First-principles data

amorphous InGaZnO4, Zn atom (with a share of the trapped electrons; neighbours O at 1.98, 2.01 and 2.08 Å; nearest metal In at 2.71 Å; 1.56 Å from the defect) at an O vacancy (charge 0; the missing O was bonded to 3 In and 1 Zn; nearest metals Zn at 1.6 Å, In at 2.0 Å, In at 2.3 Å, In at 2.5 Å and Zn at 3.0 Å) by HSE06 ΔSCF on r2SCAN geometries (remark: not checked against measurements; a learned potential made the glass) => ΔBE(Zn 2p) relative to the Zn mean in the defect-free film 0.03 eV